DFT results

Mg3Cd3Se2Te4 (P3m1), +0.5% biaxial strain in the (0001) plane by GGA-PBEsol → calculated band gap 0.93 eV
carbon dioxide (#5), biaxial ε∥ = -1%, (001) plane by HSE → calculated band gap 10.11 eV
LaIrCo2 (#12) by HSE → calculated band gap 0.00 eV
Ba2CaSeO6 (#225) by MN12-SX → calculated band gap 4.64 eV
La7Al (#225) by r²SCAN → calculated band gap 0.00 eV
Ti6AlIn2N3 (#12) by r²SCAN → calculated band gap 0.00 eV
α-GeTe (R3m), +1.5% shear strain between [0001] and [1-100] by SCAN → calculated band gap 0.39 eV [measured: unstrained GeTe (R3m): optical gap = 0.5 eV]
PbMg3Zn2Se6 (#8) by GW (G0W0 from r2SCAN) → calculated band gap 2.64 eV
CuIn4AlSe8 (P-42m) by HSE → calculated band gap 1.30 eV
MoP4 (C2/m) by r²SCAN → calculated band gap 0.00 eV
YPd3Au2 (#65) by HSE → calculated band gap 0.00 eV
Ge2MnSe4 (#166) by HSE12s → calculated band gap 0.00 eV